tetragonal O₂Zr in P4₂/nmc, Ga-on-Zr substitution (GaZr)
functional: r2SCAN
off-centre displacement of the Ga atom at charge +1: 0.24 Å